crystal & symmetry & case & theory & result \\
\hline
Ti3GaN & P4/mbm & (101) surface, 13.5 Å film & r2SCAN meta-GGA & mean distance to the nearest neighbour 2.141 Å; distance between the film's outermost nuclei 12.97 Å; shortest distance between two atoms 1.833 Å \\
KTiF$_{2}$Cl$_{2}$ & P4/mmm & Na substitutional on K, 1 in 4 & r2SCAN meta-GGA & lattice constant a 3.918 Å; lattice constant c 8.172 Å; mean distance from the doped site to its 8 nearest neighbours 3.151 Å; change in volume per atom -0.727 % \\
Hf$_{2}$GaC & P6$_{3}$/mmc & Zn substitutional on Ga, 1 in 8 & HSE06 hybrid DFT & density of states within about 0.4 eV of the Fermi level 0.271 states/eV per atom \\
CaNi$_{4}$O$_{8}$ & R$\bar{3}$m & - & GGA-PBEsol & density of states within about 0.4 eV of the Fermi level 0.614 states/eV per atom; spin polarisation near the Fermi level 32.29 %; largest spin moment on one atom 1.234 μB \\
ScHfIr$_{2}$ & P4/mmm & Fe substitutional on Ir, 1 in 16 & HSE06 hybrid DFT & density of states within about 0.4 eV of the Fermi level 0.259 states/eV per atom \\
EuMg$_{2}$H$_{6}$ & P4/mmm & - & HISS & computed widest gap near the Fermi level 2.155 eV; computed gap between filled and empty levels 2.155 eV; largest spin moment on one atom 6.852 μB \\
Fe$_{2}$Ni$_{7}$ & P$\bar{3}$1m & Co substitutional on Ni (next to 6 Fe and 6 Ni), 1 in 21 & r2SCAN meta-GGA & density of states within about 0.4 eV of the Fermi level 0.884 states/eV per atom; spin polarisation near the Fermi level -67.16 %; net spin moment of the cell 33.02 μB; largest spin moment on one atom 2.989 μB \\
SrMo$_{6}$Se$_{8}$ & R$\bar{3}$ & Te substitutional on Se (3-fold site), 1 in 16 & HSE06 hybrid DFT & substitution energy 1.0 eV \\